Computed values

Formula & Symmetry & Case & Theory & Remark & Result & expt. \\
\hline
yttrium platinum borocarbide & I4/mmm, tetragonal & - & isotropic Eliashberg theory in PBEsol & - & superconducting transition temperature from isotropic Eliashberg theory 16.0 K & superconducting temperature = 10 K (LuNi2B2C type) \\
NaZnP & P4/nmm & - & r2SCAN & - & V/N 19 A^3/atom & - \\
Hg2HfCl6 & P-1 & - & HSE06+D3 & - & total magnetic moment per atom 0.0 μ_B/atom & - \\
CaPd & Cmcm & - & r2SCAN & - & density ρ 5.25 g cm⁻³; signed distance to the hull of all other phases (positive above) -10 meV atom⁻¹; cohesive energy of the solid 3.76 eV atom⁻¹; total density of states (TDOS) at E$_F$ 0.30 per eV per atom & - \\
LaPt$_2$CdIn & I-4m2, tetragonal & - & PBEsol & - & density ρ 11.58 g cm⁻³; total density of states (TDOS) at E$_F$ 0.57 per eV per atom & - \\
Cs$_3$H(SH)$_2$ & P4/n, tetragonal & - & HSE06 & - & theoretical band gap 4.0 eV & - \\
sodium thioantimonite & P2$_1$3, cubic & - & r2SCAN & - & m$_h$* along the heaviest direction 6.45 m_0; separation ΔE between the top valence band and the next lower band at the hole band edge 0.04 eV; minimum interband spacing to the next-higher band over near-edge electron states 0.00 eV; smallest separation ΔE$_{min}$ to the next band for near-edge hole states 0.00 eV; magnitude of the exchange splitting of the conduction band edge 0.00 eV; energy separation between the VBM and the opposite-spin valence band edge 0.00 eV & - \\
3C-silicon carbide & - & - & HSE06 & - & theoretical band gap 2.2 eV & band gap = 2.39 eV (3C) \\
Zr$_3$AlH & Pm-3m, cubic & - & PBEsol & - & intrinsic coherence length ξ$_0$ 160 nm; twice the first moment of the Eliashberg function α²F(ω) 332 meV²; relative width of the superconducting gap distribution on the Fermi surface 21 %; λ$_L$ (clean limit) 61 nm; ω$_{ln}$ 17.6 meV & - \\
CaLuPd$_2$ & Fm-3m, cubic & wavelength: 633, thickness: 10 & PBEsol, from the optical spectrum & - & plasma frequency ω$_p$ of the free electrons 6.15 eV & - \\
HfNbH$_3$ & R3m, rhombohedral & - & r2SCAN with spin-orbit coupling & - & average band spin splitting at the Fermi energy calculated with r2SCAN 7 meV & - \\
K$_5$Au$_2$AsO$_4$ & P-42m, tetragonal & - & r2SCAN+rVV10 & - & total magnetic moment per atom 0.0 μ_B/atom & - \\
CaMgCd & Imma, orthorhombic & wavelength: 300, thickness: 10 & PBEsol & - & color coordinate b* 20; C* 20; fraction of incident solar radiation absorbed by a flat surface 23 %; visible light transmittance of a film 10 nm thick 50 %; hyperbolic window width ΔE 0.00 eV; reflectance contrast between polarisations at 300 nm 4 points & - \\
BaHoNi$_2$O$_6$ & R3, rhombohedral & - & r2SCAN & 4f moments left out & total magnetic moment per atom 0.1 μ_B/atom & - \\
NbOBr2 & C2 & - & r2SCAN, averaged at 300 K & - & ⟨m$_h$*⟩ 8.25 m_0 & - \\
LiMgGa$_3$As$_4$ & P6$_3$mc, hexagonal & - & HSE06+D3 & - & total magnetic moment per atom 0.0 μ_B/atom & - \\